Computed values

Within HSE12, a neutral Al-on-As antisite (next to 1 Al and 3 B) in Al2GaBAs4 (space group R3m, No. 160) (32-atom supercell) (remark: doubtful: the moment doesn't fit the electron count, so bands are partly filled on this k-mesh) is found to have a calculated ε(lowest unoccupied) − ε(highest occupied) of 0.000 eV, a total spin magnetic moment of the cell of 1 μB and a largest atomic spin magnetic moment of 0.133 μB.
Within DD-RSH-CAM, Bi substituting for Mo (site 1 of 2) in beta-MgMoO4 (space group C2/m) (1 in 4) is found to have a calculated ε(lowest unoccupied) − ε(highest occupied) of 3.238 eV, a total spin magnetic moment of the cell of 1 μB and a largest atomic spin magnetic moment of 0.574 μB.
Within M11, a Re atom occupying a Ge lattice site in beta-Ge3N4 (on 1 of 18 sublattice sites) is found to have a calculated ε(lowest unoccupied) − ε(highest occupied) of 7.073 eV, a total spin magnetic moment of the cell of 1 μB and a largest atomic spin magnetic moment of 0.887 μB.
Nb3TaN4 (space group Amm2, No. 38) was studied in hybrid DFT (HSE06), where its calculated ε(lowest unoccupied) − ε(highest occupied) equals 0.000 eV.
YSb7 (space group Cm, No. 8) (dopant pair: middle) was studied in hybrid DFT (HSE06), where its calculated ε(lowest unoccupied) − ε(highest occupied) equals 0.174 eV.
Within DFT (PBEsol), In3Ga2As2Sb3 (space group F222) is found to have a calculated ε(lowest unoccupied) − ε(highest occupied) of 0.000 eV.
A Cl atom occupying a Te lattice site (next to 2 Pb and 4 Sn) in Sn3PbTe4 (space group Cmmm, No. 65) (on 1 of 16 sublattice sites) was studied in DFT (r2SCAN), where its calculated ε(lowest unoccupied) − ε(highest occupied) equals 0.000 eV.
Within DFT (PBEsol), a neutral O vacancy (site 1 of 6) in NbMnLaBaO6 (space group P1, No. 1) (30-atom supercell) (remark: not the ground state) is found to have a calculated ε(lowest unoccupied) − ε(highest occupied) of 0.000 eV.
A neutral Ga vacancy (site 3 of 4) in Ga4Al2N5P (space group Cm) (36-atom cell) was studied in DFT (r2SCAN), where its calculated ε(lowest unoccupied) − ε(highest occupied) equals 0.000 eV.
Within SOGGA, a neutral As self-interstitial in Al3Ga2InAs6 (space group Pmm2, No. 25) (24-atom supercell) is found to have a calculated ε(lowest unoccupied) − ε(highest occupied) of 0.000 eV.
A neutral N vacancy (site 3 of 3) in Ga4N3As (space group Pm, No. 6) (32-atom supercell) was studied in vdW-DF3-opt1, where its calculated ε(lowest unoccupied) − ε(highest occupied) equals 0.000 eV.
Within DFT (LDA), a Sb atom occupying a Te lattice site (site 4 of 5) in ZnHg5SeTe5 (space group P1, No. 1) (on 1 of 15 sublattice sites) is found to have a calculated ε(lowest unoccupied) − ε(highest occupied) of 0.000 eV.
Within DFT (LDA), AlGa5InSb7 (space group Cm, No. 8) (dopants close together) is found to have a calculated ε(lowest unoccupied) − ε(highest occupied) of 0.019 eV.
A Rh atom occupying a Cu lattice site in delafossite GaCuO2 (Rh doping level: 14.3%) was studied in hybrid DFT (HSE06), where its calculated ε(lowest unoccupied) − ε(highest occupied) equals 1.012 eV, its total spin magnetic moment of the cell equals 0.000 μB and its largest atomic spin magnetic moment equals 0.000 μB.
Within hybrid DFT (HSE06), C substituting for N in InGaNAs (space group Pmc21) (1 in 8) is found to have a calculated ε(lowest unoccupied) − ε(highest occupied) of 0.000 eV.
Within TM, an As atom occupying a Te lattice site (site 5 of 5) in Hg2Cd4SeTe5 (space group P3m1, No. 156) (on 1 of 15 sublattice sites) is found to have a calculated ε(lowest unoccupied) − ε(highest occupied) of 0.000 eV.
A Zn atom occupying a C lattice site in CuBC4N4 (space group P-43m, No. 215) (on 1 of 16 sublattice sites) was studied in DFT (r2SCAN), where its calculated ε(lowest unoccupied) − ε(highest occupied) equals 1.459 eV.
Within hybrid DFT (HSE06), Bi substituting for Pb (next to 6 Te) in Pb5STe4 (space group C2/m) (1 in 15) is found to have a calculated ε(lowest unoccupied) − ε(highest occupied) of 0.000 eV.
Within r2SCAN+D3(BJ), an As atom occupying a S lattice site (site 2 of 3) in Pt4SnS3Se7 (space group P3m1, No. 156) (on 1 of 12 sublattice sites) is found to have a calculated ε(lowest unoccupied) − ε(highest occupied) of 0.000 eV.
Within DFT (PBEsol), a substitutional Ta impurity (site 2 of 2) in ST12 Ge (Ta doping level: 4.17%) is found to have a calculated ε(lowest unoccupied) − ε(highest occupied) of 0.000 eV.
Within optB88-vdW, a neutral In-on-Al antisite in AlGa2InSb4 (space group I-42m, No. 121) (32-atom supercell) is found to have a calculated ε(lowest unoccupied) − ε(highest occupied) of 0.000 eV.
An Al atom occupying an In lattice site in Ga2In4As5Sb (space group P2, No. 3) (on 1 of 8 sublattice sites) was studied in HLE16, where its calculated ε(lowest unoccupied) − ε(highest occupied) equals 0.107 eV.
A neutral B vacancy (next to 2 As and 2 P) in B4P2AsSb (space group P-4m2, No. 115) (32-atom supercell) was studied in DFT (PBEsol), where its calculated ε(lowest unoccupied) − ε(highest occupied) equals 0.000 eV.
SnGe12Si3 (space group P3m1, No. 156) was studied in hybrid DFT (HSE06), where its calculated ε(lowest unoccupied) − ε(highest occupied) equals 0.124 eV.